Simulation summary

compound	case	functional	remark	result
reaction of adsorbed Ru(OH) with adsorbed H to give adsorbed Ru and adsorbed H2O on Al/Ru-terminated RuAl(110)	-	rev-vdW-DF2	this method puts whole depositions too far uphill	reaction energy at infinite separation of the adsorbed species 0.97 eV
(2×1)-reconstructed Si(001) slab with the remaining surface sites capped by H atoms	reaction C3H7* → H* + C3H6(g) (β-hydride elimination; the group's β H atom goes to the Si atom that bore the alkyl) at the two atoms of one dimer (Si-C3H7 and Si-H), 2.36 nm² cell	HSE06-D3(BJ)//r2SCAN+rVV10 with a CCSD(T) cluster correction	not checked against measurements	energy of the separated products relative to the initial state 1.53 eV; E_adsorbed products − E_reactants, before desorption 1.31 eV; gaseous product desorption energy 0.22 eV
the reaction H2* + Cl* → HCl* + H* on Al-terminated D023-ZrAl3(110)	-	rev-vdW-DF2	not checked against measurements	reaction energy at infinite separation of the adsorbed species 1.34 eV
bond cleavage in SiI2OCH3* to yield CH3O* and SiI2* on the Si-terminated HfSi(210) slab (bulk cell with b < c < a)	-	optB88-vdW//rev-vdW-DF2	not checked against measurements	reaction energy at infinite separation of the adsorbed species -0.10 eV
the reaction ZrCpCl3* + SiH3* → ZrCpCl2* + SiH3Cl* on Si-terminated ZrSi2(021) (axes c < a < b)	-	RPBE//rev-vdW-DF2	this method puts whole depositions too far uphill	reaction energy at infinite separation of the adsorbed species 0.44 eV
borophosphosilicate glass (BPSG) with 3 B and 2 P atoms per 14 Si atoms (Si28B6P4O75 cell)	reaction Si-O + HCl → Si-Cl + H-O of one molecule with one Si-O bond, mean over 3 typical bonds	PBE0-D3(BJ) on r2SCAN+rVV10 geometries	the same calculation in r2SCAN+rVV10 missed its lab check on reaction energies; the glass is a bond-switching model; at some sites the attacked bond doesn't fully break	reaction energy relative to the gas-phase molecule and the pristine glass (negative = exothermic) 1.15 eV
reaction W(C6H6)2* → W(cyclo[CCHCHCHCHCH])(C6H6)* + H* on W(110)	-	RPBE//rev-vdW-DF2	this method puts whole depositions too far uphill; an adsorbate's ring lies on the surface, and has nearly left its metal	reaction energy at infinite separation of the adsorbed species -3.76 eV
reaction Rh(EtCp)* → Rh* + (EtCp)* on Rh(100)	-	r2SCAN+rVV10//rev-vdW-DF2	this method puts whole depositions too far uphill	reaction energy at infinite separation of the adsorbed species -0.36 eV